Calculated properties

* K2MgNiF6 (space group Fm-3m), at 5 GPa: AM05 largest spin moment on one atom 1.681 μB
* Ag2Cr5Ge4O14 (space group P1): r2SCAN meta-GGA largest spin moment on one atom 3.670 μB
* TiNiAl2 (space group Fm-3m): DFT (PBE) (remark: doubtful) largest spin moment on one atom 0.820 μB
* CoZnVO4 (space group P4122): r2SCAN meta-GGA largest spin moment on one atom 2.680 μB